Computed values

reaction [Al(H2O)6]³⁺ + NH2OH ⇌ [Al(NH2OH)(H2O)5]³⁺ + H2O in aqueous solution, ligand, in any protonation state: hydroxylamine
functional: ωB97M-V/SMD//B3LYP-D4 with no outer waters
remark: this method missed its lab check; the method's mean absolute error on like measurements is 8.1 log units
log10 of the binding constant at 25 °C: 4.9
standard Gibbs energy of reaction at 25 °C: -28.2 kJ/mol

reaction of [Co(C3H4N2)(H2O)5]²⁺ with C3H4N2 in water to give [Co(C3H4N2)2(H2O)4]²⁺ and H2O, ligand, in any protonation state: imidazole
functional: PBE0-D3(BJ)/SMD//B3LYP-D4 with 12 explicit outer waters
remark: the same calculation in ωB97M-V/SMD missed its lab check; the method's mean absolute error on like measurements is 2.2 log units
log10 of the binding constant at 25 °C: 1.9

aqueous-phase conversion of [Ce(HO2)(H2O)7]³⁺ to [Ce(HO2)2(H2O)5]²⁺ by uptake of HO2⁻ and loss of 2 H2O, ligand, in any protonation state: peroxide
functional: LC-ωPBE-D3(BJ)/SMD//B3LYP-D4 with no outer waters
remark: the same calculation in ωB97M-V/SMD missed its lab check; the method's mean absolute error on like measurements is 8.8 log units
log10 of the binding constant at 25 °C: 22.8

reaction of [Cd(NH2OH)(H2O)5]²⁺ with NH2OH in water to give [Cd(NH2OH)2(H2O)5]²⁺, ligand, in any protonation state: hydroxylamine
functional: ωB97M-V/SMD//B3LYP-D4 with 12 explicit outer waters
remark: this method missed its lab check; the method's mean absolute error on like measurements is 1.8 log units
log10 of the binding constant at 25 °C: 0.8
standard Gibbs energy of reaction at 25 °C: -4.8 kJ/mol

binding of F⁻ to [CoF3(H2O)3] in water to give [CoF4(H2O)2]⁻ and H2O
functional: ωB97M-V/SMD//B3LYP-D4 with no outer waters
remark: this method missed its lab check; the method's mean absolute error on like measurements is 8.1 log units
log10 of the binding constant at 25 °C: 12.7
standard Gibbs energy of reaction at 25 °C: -72.6 kJ/mol

anation of [TeF5(H2O)]⁻ by F⁻ to [TeF6]²⁻ in aqueous media (leaving group H2O)
functional: ωB97M-V/SMD//B3LYP-D4 with 12 explicit outer waters
remark: this method missed its lab check; the method's mean absolute error on like measurements is 1.8 log units
log10 of the binding constant at 25 °C: -3.9
standard Gibbs energy of reaction at 25 °C: 22.4 kJ/mol

[Mn(H2O)6]²⁺ + CH2N5⁻ = [Mn(CH2N5)(H2O)5]⁺ + H2O (aqueous), ligand, in any protonation state: 5-aminotetrazolate
functional: ωB97M-V/SMD//B3LYP-D4 with 12 explicit outer waters
remark: this method missed its lab check; the method's mean absolute error on like measurements is 1.8 log units
log10 of the binding constant at 25 °C: 3.4
standard Gibbs energy of reaction at 25 °C: -19.1 kJ/mol

aqueous equilibrium [La(H2O)9]³⁺ + C2H4O7P2⁴⁻ ⇌ [La(C2H4O7P2)(H2O)5]⁻ + 4 H2O, ligand, in any protonation state: 1-hydroxyethane-1,1-diphosphonate
functional: PBE0-D3(BJ)/SMD//B3LYP-D4 with no outer waters
remark: the same calculation in ωB97M-V/SMD missed its lab check; the method's mean absolute error on like measurements is 8.8 log units
log10 of the binding constant at 25 °C: 29.8